DFT results

The reaction Hf(NEtMe)4 → Hf(NEtMe)3* + NEtMe* (dissociative adsorption) on bare Si(100), with buckled dimers (p(2×2)) (1.18 nm² cell) was studied in rev-vdW-DF2//r²SCAN+rVV10 (remark: r2SCAN+rVV10 missed its lab check on barriers; a higher saddle may lie on the way; a lower path may exist; crowded by its periodic images; other bonds change too; the saddle may be that of another motion), where its reverse activation energy equals 1.26 eV.
Within optB88-vdW//rev-vdW-DF2, (CH3)2NNH2(ad) on a Ru(0001) slab preloaded with 1.9 C5H4Et groups per nm² (1.59 nm² cell) (remark: the same calculation in rev-vdW-DF2 missed its lab check on clean surfaces; the clean surface's cell may differ in width) is found to have a weakening of adsorption relative to the clean surface (positive if weaker) of 0.58 eV.